Simulation summary

We ran r2SCAN+rVV10 on a surface Mo atom (bonded to H and 10 Mo; level with the adsorbate-free surface's top heavy atom) beside reacted Hf(MeCp)2Me(OMe) (rearranged) on Mo(110) (clean surface) (coverage 0.65 per nm²) (remark: other products may be lower) and found that its interatomic distance between bonded Mo and H atoms is 1.95 Å, its smallest bond length d(Mo–Mo) is 2.64 Å and its longest Mo-Mo bond distance is 3.23 Å.